formula; space group; system; functional; four-phonon scattering fraction for heat-carrying phonons at 300 K (BTE, HSE06) [%]; HSE06 BTE mean free path Λ50 at 50% thermal conductivity accumulation at 300 K [nm]
tetragonal platinum vanadium oxide PtVO₄; I4₁md; temperature: 300; HSE06; 5.4; 89.7
Sr3Cr2O5; Immm; temperature: 300; HSE06; 6.1; 25.1
CuO; Pbam; temperature: 300; HSE06; 4.2; 77.5
tetragonal NSbThZn; P4/nmm; temperature: 300; HSE06; 10.6; 10.6